DFT results

Q: What does PBEsol on HSE06 geometries give for the (Ga_Si–V_Si) defect complex in Si (charge 0, spin 1/2, about Cs symmetry, nucleus: Si with 4 Si at 2.35 to 2.37 Å, 5.95 Å from the atom with the most spin, mean of 2 alike) (remark: the isotropic part lacks core polarization)?
A: The A_iso(²⁹Si) is -13.9 MHz and the anisotropic HF interaction constant b for ²⁹Si (defined by A∥ = a + 2b) is -3.33 MHz.

Task: estimate the DD-PBE0 on HSE06 geometries result for Zn on Si's site in 4H-SiC (P63mc) (4H polytype, charge -1, spin 1/2, on the hexagonal site of Si, about Cs symmetry, nucleus: Si with 4 C at 1.85 to 1.89 Å, 1.85 Å from the atom with the most spin) (remark: the isotropic part lacks core polarization).
Answer: A_iso(²⁹Si) 20.5 MHz and anisotropic HF interaction constant b for ²⁹Si (defined by A∥ = a + 2b) 0.22 MHz

Q: What does DD-PBE0 on HSE06 geometries give for the (Mg_Si–N_O) defect complex in α-quartz SiO2 (charge +1, spin 1, about C1 symmetry, nucleus: Si with 3 O at 1.59 to 1.60 Å and 1 N at 1.93 Å, 1.93 Å from the atom with the most spin) (remark: the isotropic part lacks core polarization)?
A: The A_iso(²⁹Si) is -15.0 MHz and the anisotropic HF interaction constant b for ²⁹Si (defined by A∥ = a + 2b) is -2.60 MHz.

Q: What does DD-PBE0 on HSE06 geometries give for a Si_Hf center in ordered Hf0.5Zr0.5O2 (Pc, no. 7) (polar orthorhombic phase, Hf and Zr in alternate (001) planes, charge -1, spin 1/2, about C1 symmetry, nucleus: Si with 3 O at 1.67 to 1.70 Å, part of the defect and with the most spin) (remark: the isotropic part lacks core polarization)?
A: The A_iso(²⁹Si) is -1690 MHz and the anisotropic HF interaction constant b for ²⁹Si (defined by A∥ = a + 2b) is -58.1 MHz.

Q: What does DD-PBE0 on HSE06 geometries give for the (V_Si–H_i) defect complex in Si2N2O (Cmc2_1, no. 36) (charge -2, spin 1/2, about C1 symmetry, nucleus: Si with 1 O at 1.62 Å and 3 N at 1.69 to 1.75 Å, 1.69 Å from the atom with the most spin) (remark: the isotropic part lacks core polarization)?
A: The A_iso(²⁹Si) is 37.0 MHz and the anisotropic HF interaction constant b for ²⁹Si (defined by A∥ = a + 2b) is -2.02 MHz.

Task: estimate the HSE06 hybrid DFT result for the (P_Ge–V_Si) defect complex in zinc-blende Si0.5Ge0.5 (an ordered alloy, charge -2, spin 1/2, about Cs symmetry, nucleus: Si with 4 Ge at 2.40 Å, 6.24 Å from the atom with the most spin, mean of 2 alike) (remark: the isotropic part lacks core polarization).
Answer: A_iso(²⁹Si) -6.89 MHz and anisotropic HF interaction constant b for ²⁹Si (defined by A∥ = a + 2b) -1.00 MHz

Q: What does r2SCAN on HSE06 geometries give for a Ta_i center in beta-Si3N4 (charge +3, spin 1, about S6 symmetry, nucleus: Si with 4 N at 1.69 to 1.78 Å, 2.86 Å from the atom with the most spin, mean of 6 alike) (remark: the isotropic part lacks core polarization)?
A: The A_iso(²⁹Si) is -3.76 MHz and the anisotropic HF interaction constant b for ²⁹Si (defined by A∥ = a + 2b) is -0.42 MHz.

Q: What does DD-PBE0 on HSE06 geometries give for a V_Si center in zircon (ZrSiO4) (charge -1, spin 1/2, about C1 symmetry, nucleus: Si with 4 O at 1.62 to 1.63 Å, 2.94 Å from the atom with the most spin) (remark: the state is in doubt; the isotropic part lacks core polarization)?
A: The A_iso(²⁹Si) is -0.18 MHz and the anisotropic HF interaction constant b for ²⁹Si (defined by A∥ = a + 2b) is -0.49 MHz.